Computed values

DFT-r2SCAN predicts that TiMo3W2PtAl (space group #6) has a K0 of 248 GPa.

SevenNet-l3i5 (machine-learned potential) gives Ca2Rh2Fe2AsP3 (space group C2) a K0 of 126 GPa.

DFT-PBEsol gives ordered Ga0.4Al0.6As0.6Sb0.4 (space group #119) a K0 of 62 GPa.

DFT-r2SCAN predicts that Hf2Zr2SiC2 (space group #63) has a K0 of 176 GPa.

PET-OMAD-S (machine-learned potential) gives ordered Ba0.5Sr2.5SnTe4 (space group #38) a K0 of 33 GPa.

PET-OMAD-S (machine-learned potential) gives Li2SrAsH (space group #63) a K0 of 38 GPa.

DFT-PBEsol predicts that In6AlGaPtO8 (space group #216) has a K0 of 140 GPa.

DFT-PBEsol predicts that Ga3NPSb (space group Cm) has a K0 of 85 GPa.